We ran r2SCAN+rVV10 on tetragonal Ag2WS4 (space group I-42m) and found that its density is 5.227 g/cm3, its avg. NN distance rNN is 2.318 Å, its cell parameter a is 5.911 Å, its cell parameter along the c axis is 9.598 Å and its average S-site bond length (3 nearest neighbors) is 2.426 Å. We ran SCAN on tetragonal TaHfMoRh (space group P4mm) and found that its density of states N(E) averaged over approximately EF ± 0.2 eV is 0.460 states/eV per atom. We ran HSE03 on Cu3Se2 (space group R32) and found that its calculated band gap is 0.00 eV. We ran HSE on orthorhombic GaS (space group Pnnm) and found that its calculated band gap is 2.64 eV. Experimentally, GaS (P63/mmc) has a band gap of 2.5 eV.